r²SCAN run on cubic V6IrAl [Pm-3, no. 200], Ag_Ir, 1 in 4 finished: DOS within ~0.4 eV of EF = 0.989 states/eV per atom
GGA-PBEsol run on orthorhombic ZrNbTa2SiGe [Imm2, no. 44] finished: DOS within ~0.4 eV of EF = 0.464 states/eV per atom, mixing enthalpy with respect to P4mm ZrNbTa2Ge2 and P4mm ZrNbTa2Si2 = 0.658 meV atom⁻¹
mBEEF run on tetragonal La2Ag3CuSn4 [P-4m2, no. 115], neutral Vac_Sn (site 3 of 3), 30-atom cell, from the pure elements (remark: doubtful: it includes the strain energy of another functional's geometry) finished: defect formation enthalpy ΔHf = 1.62 eV
PET-OMat-S (machine-learned potential) run on rhombohedral PtNi2Ge4 [R-3m, no. 166], (10-11) face, 9.8 Å film finished: surface energy σ = 0.87 J m⁻²
HSE12 run on orthorhombic Hf3ZnO [Cmcm, no. 63], In_Zn, 1 in 6 finished: DOS within ~0.4 eV of EF = 0.346 states/eV per atom
GGA-PBEsol run on SiO2 [Cmc21], neutral O interstitial, 24-atom cell, O-rich finished: defect formation enthalpy ΔHf = 1.80 eV
PET-OMat-S (machine-learned potential) run on orthorhombic Tm2Ni2Al [Immm, no. 71], (010) face, 5.3 Å film finished: surface energy σ = 1.44 J m⁻²
LDA run on yttrium(III) iodide, sheet finished: electron affinity = 3.77 eV
r²SCAN run on cubic TiAuAl [F-43m, no. 216], Ta_Ti, 1 in 8 finished: energy of substitution = 1.66 eV
GGA-PBEsol run on cubic Pd3In [Pm-3m, no. 221], Pt_In, 25% Pt finished: DOS within ~0.4 eV of EF = 0.898 states/eV per atom
LDA run on B19 MoRh, (100) face, 13.1 Å film finished: WF = 5.03 eV
HSE run on Si2Se, neutral Vac_Si (next to 4 Si) in a sheet, 24-atom cell, Se-rich finished: defect formation enthalpy ΔHf = 2.30 eV
HSE run on monoclinic RuRh2Co2Al5 [Cm, no. 8], Cd_Al (next to 6 Al, 3 Co, 4 Rh and 1 Ru), 1 in 15 finished: DOS within ~0.4 eV of EF = 0.162 states/eV per atom
rev-vdW-DF2 run on monoclinic Sr6Te2SeI6 [C2/m, no. 12] finished: enthalpy of formation = -1.97 eV atom⁻¹
r²SCAN run on monoclinic Mg3ZnAl [C2/m, no. 12], (110) face, 8.3 Å film finished: calculated E_gap = 0.00 eV
HSE06+D3(BJ) run on monoclinic Ta3WS7Se [Cm, no. 8], Cl_S (site 2 of 7), 1 in 21 finished: DOS within ~0.4 eV of EF = 0.390 states/eV per atom
optB88-vdW run on rhombohedral Ti4CuAl3 [R3m, no. 160], (11-20) face, 4.3 Å film (remark: doubtful: it includes the strain energy of another functional's geometry) finished: surface energy σ = 1.74 J m⁻²
BLYP run on monoclinic Au5Ag2 [C2/c, no. 15], (110) face, 9.3 Å film finished: DOS within ~0.2 eV of EF = 0.278 states/eV per atom
TM run on SnGe2Si4 [R3m], neutral Si vacancy (site 5 of 8), 42-atom cell (remark: doubtful: a label or description may not fit the structure that was computed) finished: calculated highest occupied to lowest unoccupied eigenvalue gap = 0.000 eV
HSE run on monoclinic AgAl [P21/m, no. 11], (001) face, 19.9 Å film (remark: doubtful: it includes the strain energy of another functional's geometry) finished: surface energy σ = 0.93 J m⁻²
MACE-MPA-0 (machine-learned potential) run on monoclinic YHOSe [P21/m, no. 11] finished: volume per atom = 17.2 Å³ per atom
AK13 run on tetragonal copper aluminum telluride [I-42d, no. 122] finished: calculated largest Eg near the Fermi energy = 2.048 eV, calculated highest occupied to lowest unoccupied eigenvalue gap = 2.048 eV; vs experiment: band gap = 2.06 eV (chalcopyrite, 300 K)
rVV10 run on monoclinic CuRuBr6 [C2/m, no. 12], sheet, 1 layer finished: magnetization M = 0.36 μB per atom
HSE run on tetragonal Co2Pt [I4/mmm, no. 139], (110) face, 9.3 Å film finished: DOS within ~0.2 eV of EF = 0.331 states/eV per atom, spin polarisation near the Fermi level = -14.11 %, maximum local spin moment = 2.337 μ_B